Calculated properties

optB88-vdW gives the (100) surface of BaSr8Ca4 (space group I4/m) (22.1 Å film) a work function Φ of 2.6 eV.